Calculated properties

crystal  case  method  remark  difference between the polarities in the two interfaces' mean electron barrier (polarized up minus down) [eV]  energy difference between the polarities (polarized up minus down) [J/m²]
orthorhombic (Pca2_1) Hf₀.₅Zr₀.₅O₂(001) ferroelectric capacitor with N-terminated TiN(111) electrodes at zero bias  8 cation planes thick, ordered alloy, rock-salt TiN strained to fit the film, abrupt single-domain model, polarization counted from cubic fluorite, with 1/2 H added for each outermost cation at its top interface  RPBE on r2SCAN+rVV10 geometries  not checked against measurements; an electrode reconstructed  0.10  0.38